Simulation summary

orthorhombic MgZnO2 (Pmc2₁) doped with Sn at 3.12% of the Mg sites, i.e. 6.6×10²⁰ Sn per cm³, chemically ordered alloy, periodic neutral impurities, r2SCAN lattice of the undoped host, spin-orbit coupling neglected by TASK on r2SCAN geometries (remark: not checked against measurements) -> dopant scattering potential for electrons (rms matrix element times cell volume, between states 0.56 Å⁻¹ apart and 0.78 eV from the band edge) 250 eV Å³
Zr segregating to the (21-31) twin boundary of hexagonal close-packed Ru, Ru substitutional site, 2.4 Å off the boundary plane, 1 solute/0.93 nm² by r2SCAN (remark: this method missed its lab check) -> segregation energy from a substitutional site in bulk Ru (negative if bound) -0.76 eV
an O vacancy in amorphous In-Ga-Zn oxide (In:Ga:Zn = 1:1:2), 162-atom sample no. 4 by DD-PBE0 (remark: a learned potential made the glass; not checked against measurements) -> transition level below conduction band (+2/0, between each charge's most stable site) 0.44 eV
B-niobium pentoxide (C2/c), interstitial Co by DD-RSH-CAM (remark: a lower state may be missing; less sure for a partly filled d or f shell; this method missed its lab check) -> transition level above valence band (+3/+2) 2.03 eV, transition level below conduction band (+3/+2) 2.79 eV, transition level above valence band (+2/+1) 4.35 eV, transition level below conduction band (+2/+1) 0.47 eV
beta-PbF2 (111), reaction Pb* + 2 F* + 2 PMe3(g) → Pb vacancy + PbF2(PMe3)2(g) at a top Pb atom (originally bonded to 7 F), surface area of 1.35 nm² per cell by ωB97M-V//r2SCAN+rVV10 (remark: not checked against measurements; the vacancy's form may be peculiar to r2SCAN+rVV10) -> overall reaction energy per atom removed 1.44 eV
Si vacancy near the interface of nitrided SiO2 on Si0.75Ge0.25(110) strained to Si, Si0.75Ge0.25 side of interface 1, d = 8.5 Å, NN = 3 Ge + 1 Si by r2SCAN (remark: one site in one model; one charge is only metastable; the same calculation in HSE06 missed its lab check) -> transition level above valence band of Si0.75Ge0.25 (+2/+1) -0.39 eV, transition level above valence band of Si0.75Ge0.25 (+1/0) -0.21 eV, transition level above valence band of Si0.75Ge0.25 (-1/-2) 0.58 eV, transition level above valence band of Si0.75Ge0.25 (-2/-3) 0.89 eV
amorphous InZnO_x (In/Zn = 5/1), In atom (neighbours O at 2.05, 2.08, 2.15, 2.43 and 2.45 Å; H at 1.90 Å; nearest metal In at 3.13 Å; 1.9 Å from the defect) at an O vacancy holding one H (charge +1; as H on metal; the missing O was bonded to 4 In; nearest metals In at 2.0 Å, In at 2.3 Å, In at 2.5 Å, In at 2.9 Å and Zn at 3.4 Å) by LAK on r2SCAN geometries (remark: such values missed their lab check, which had only other elements; a learned potential made the glass) -> quadrupole coupling C_Q of ¹¹⁵In 175 MHz, field-gradient asymmetry η 0.79
the reaction SiHCl3* → SiHCl2* + Cl* on Si-terminated TaSi2(10-12) precovered with 7.9 CH3 per nm², 1.53 nm² cell by harmonic transition-state theory on optB88-vdW//rev-vdW-DF2 (remark: the same calculation in rev-vdW-DF2 missed its lab check on clean surfaces' barriers; the layer has a lower arrangement that the search missed; the barrier may be too high, as the path starts above the reactants' lowest state; the surface itself rearranges; the layer rearranges into a higher form than its reference, and a lower one may exist; the barrier may be too low, as DFT didn't follow the whole path) -> log10 of the reaction probability per collision from the gas (300 °C, if the layer doesn't block it) -14.5
wurtzite gallium nitride (P63mc), Ga vacancy neighboring a Si substitutional on Ga, lowest formation energy configuration for each q by HSE06 (remark: the spin is unsure; not checked against measurements) -> relaxation volume (charge 0) -2.5 Å³, slope of the formation energy with tensile biaxial strain in the (001) plane (charge 0) 33 meV/%, slope of the formation energy with tensile strain under uniaxial stress along [100] (charge 0, minimum over orientations) -20 meV/%, slope of the formation energy with tensile strain under uniaxial stress along [100] (charge 0, maximum over orientations) 31 meV/%
thermal ALD of CoAl on Al/Co-terminated CoAl(110) using CpCo(CO)2 followed by AlH(CH3)2, doses: 10 Pa for 2 s then 100 Pa for 10 s, with 5 s purges by a mean-field microkinetic model on r2SCAN+rVV10//rev-vdW-DF2 (worse than guessing on published processes) (remark: this model missed its lab check; the model has no sink for the precursor's carbon, so any that stays limits growth; the slab's lower magnetic state isn't used; no growth of CoAl, with solid C favoured; that may be false, as this functional puts deposition too far uphill; not yet steady) -> net Al growth per cycle (300 °C) 0.071 atoms/nm², net Al growth per cycle (400 °C) 0.023 atoms/nm²
non-crystalline In–Ga–Zn oxide with [In]:[Ga]:[Zn] = 1:4:1, O atom (neighbours Ga at 1.83 Å (which has 4 O), Ga at 1.84 Å (3 O), In at 2.15 Å (5 O); 2.96 Å from the defect) at an O vacancy holding one H (charge 0; as H on metal; the missing O was bonded to 1 In and 2 Ga; nearest metals Ga at 1.7 Å, Ga at 1.9 Å, In at 2.4 Å, Ga at 3.4 Å and Zn at 3.5 Å) by LAK on r2SCAN geometries (remark: a learned potential made the glass; it may ionize in a larger cell; this form is never the stable one in HSE06) -> net s spin on the atom (in its PAW sphere) 0.007 electrons, net p spin on the atom (in its PAW sphere) 0.045 electrons
clean Si(001)-2x1 with its in-plane lattice constant changed by −3.0%, neutral Pb atom on Si's site, A = 2.22 nm² per surface cell by RPBE//r2SCAN+rVV10 (remark: r2SCAN+rVV10 missed its lab check) -> segregation energy from the ninth atomic layer to the sixth atomic layer (negative if favourable) -0.05 eV
homogeneous gas-phase protolytic reaction between TiCl4 and CH3SH producing Ti(CH3S)Cl3 and HCl by CCSD(T)//ωB97X-D3(BJ) (remark: the same calculation in ωB97M-V missed its lab check on activation energies; its basis overbinds saddles with such heavy atoms, so the barrier is probably too low) -> activation enthalpy at 298 K (from separated reactants, singlet path) 77.9 kJ/mol
YF3(010), ligand transfer F* + HCl → Cl* + HF, which hands Cl to a top Y atom (originally bonded to 8 F), surface area of 1.66 nm² per cell by r2SCAN+rVV10 (remark: not checked against measurements) -> adsorption energy before reaction (negative if bound) -0.52 eV, reaction energy (from the separated reactants to the separated products) 0.12 eV, reaction energy (from the separated reactants to the adsorbed products, before desorption) -0.37 eV, desorption energy of the gaseous product 0.49 eV
Sc-terminated ScSi(010) slab with Pd substituted at one Sc site 4.8 Å below the surface, axes c < a < b by RPBE on rescaled rev-vdW-DF2 geometries (remark: the same calculation in rev-vdW-DF2 missed its lab check on pure metals) -> substitution energy (Pd taken from solid Pd, Sc returned to solid Sc) 1.36 eV
bromellite (beryllium oxide), O vacancy neighboring a Li substitutional on Be, charge state +1 by r2SCAN (remark: such values missed their lab check) -> initial-state O 1s binding-energy shift from the perfect crystal (mean over 2 atoms 2.2 Å from the defect's centre, the lower in value of 2 sorts there) -0.45 eV, initial-state O 1s binding-energy shift from the perfect crystal (one atom 2.2 Å from the defect's centre, the higher in value of 2 sorts there) -0.32 eV, initial-state O 1s binding-energy shift from the perfect crystal (one atom 2.5 Å from the defect's centre) 0.83 eV, initial-state O 1s binding-energy shift from the perfect crystal (mean over 2 atoms 2.8 Å from the defect's centre) 1.02 eV, initial-state O 1s binding-energy shift from the perfect crystal (mean over 2 atoms 3.4 Å from the defect's centre) 1.08 eV, initial-state O 1s binding-energy shift from the perfect crystal (one atom 4.6 Å from the defect's centre) 1.04 eV
Mg/1H-WSe2 free-standing monolayer with a four-Se vacancy cluster made of two adjacent empty columns (one Mg atom), in its most strongly bound position by r2SCAN+rVV10 -> distance from the sheet's mid-plane 1.98 Å, Bader charge of Mg 1.54 e, Hirshfeld moment of Mg 0.00 μB, net spin moment 0.0 μB, shortest Mg-Se distance 2.59 Å, shortest Mg-W distance 2.73 Å
gaseous SbOCl, name: chlorooxoantimony by binary-encounter-Bethe (BEB) theory on G0W0 levels//ωB97X-D3(BJ) (remark: this method missed its lab check) -> peak total electron-impact ionization cross section 9.37 Å²
Ag_Ti defect at a depth of 2.8 Å in Si/Ti-terminated C54-TiSi2(131), shortest axis a, longest axis c by BEEF-vdW on rescaled rev-vdW-DF2 geometries (remark: the same calculation in rev-vdW-DF2 missed its lab check on pure metals) -> substitution energy (Ag taken from solid Ag, Ti returned to solid Ti) 3.45 eV, segregation energy (from the like site 4.6 Å deep, negative if this site is favored) 0.25 eV
bare Rh(111) substrate, ordered monolayer of the phosphonic acid C4H11O3P (R-PO(OH)2 → RPO3H* + ½ H2, R = butyl), grafting density 4.02 molecules/nm², 1 per simulation cell by rev-vdW-DF2 (remark: this kind of calculation missed its lab check; such changes were mostly too negative) -> change in work function on coating -1.67 eV
rupture of the Si–N linkage upon H2F3⁻ attack on Si(NH2)2(OH)–N(SiH3)2 (a molecular model of silicon nitride) in aqueous media, 3 additional explicit H₂O, etchant at 1 mol L⁻¹, associative reaction path by ωB97M-V/C-PCM//B3LYP-D4 (remark: this method missed its lab check) -> Gibbs energy of the fourth intermediate relative to the separated reactants (adduct, 25 °C) 15.4 kJ/mol, Gibbs energy of the fifth intermediate relative to the separated reactants (adduct, 25 °C) -4.0 kJ/mol, Gibbs energy of the sixth transition state relative to the separated reactants (Si-N breaks, 25 °C) 4.9 kJ/mol, Gibbs energy of the product complex relative to the separated reactants (25 °C) -84.3 kJ/mol
tetragonal (P42/nmc) HfO2 co-doped with 12.5 at.% Sc and 6.25 at.% W (cation basis), 0 GPa, Hf26Sc4W2O64 quasirandom supercell, single configuration by LDA (remark: not checked against measurements; the tetragonal cell is distorted, and is tetragonal only on average) -> shortest edge of the pseudocubic cell 5.002 Å, middle edge of the pseudocubic cell 5.026 Å, longest edge of the pseudocubic cell 5.100 Å
amorphous In-Ga oxide (In:Ga = 1:1), O atom (bonded to 1 In and 2 Ga; 2.60 Å from the defect) at an O vacancy with one H 4.3 Å away (charge -1; as H on metal; the missing O was bonded to 1 In and 2 Ga; the metals nearest to the vacant site are Ga at 1.6 Å, Ga at 1.7 Å, In at 1.8 Å, Ga at 2.7 Å and Ga at 4.2 Å) by LAK on r2SCAN geometries (remark: such values missed their lab check; a learned potential made the glass; metals trap two of the electrons, and in HSE06 such forms are almost never as stable as charge +1) -> quadrupole coupling C_Q of ¹⁷O 4.22 MHz
outward diffusion of F at the Co/Si-terminated CoSi(100) surface, the most weakly bound atom of an adsorbed layer of 5.1 F atoms/nm² (4 per cell), with the others left on the surface, from its most stable site 2.15 to 4.3 Å deep to that up to 2.15 Å deep by rev-vdW-DF2 (remark: not checked against measurements; metastable, as a structure with a displaced host atom lies lower; the saddle leads to a state with a displaced host atom; not the effective barrier, as the route passes a lower minimum that would trap the atom) -> energy of the saddle point relative to the starting site (without zero-point energy) 0.52 eV